{"formula": "amorphous SiO2 surface bearing 1.4 free OH groups per square nanometer", "case": "etch step (*O)3Si(OH) + HF(g) + HF(g) → (*O)2SiF(OH) + *OH + HF(g) (HF breaking the Si-O back bond, with a second HF as the proton's relay), scission of the 1.66 Å bond at the Si with starting Si-O bonds of 1.62, 1.64, 1.64 and 1.66 Å, in-plane cell area 1.45 nm²", "xc": "r2SCAN+rVV10", "remark": "one patch of a glass that a learned potential made; one site of one small amorphous model; other bonds change too; the surface is metastable, as it has a lower form", "length of the new Si-F bond in the product [Å]": 1.59, "length of the new O-H bond in the product [Å]": 0.96}